[r²SCAN] twin boundary on the (213̄1) plane of hcp Os: shortest Os-Os distance = 2.39 Å